Calculations on HfY₃N₄ (Cmmm, No. 65) with r2SCAN yield an incompressibility of 196 GPa.
With r2SCAN, we obtain for AlCaGeF (P4/nmm, No. 129) an incompressibility of 64 GPa.
Calculations on Ti3InAl2 (P4/mmm) with r2SCAN yield an incompressibility of 116 GPa.
Calculations on NbTi₅C₃ (C2/m, No. 12) with r2SCAN yield an incompressibility of 202 GPa.